Simulation summary

PET-OMat-S (machine-learned potential) gives v_C^{0} in triclinic C4 Hg1 N4 Se4 Zn1 in P1 (28-atom supercell, elemental reference states) an energy of formation of 2.12 eV.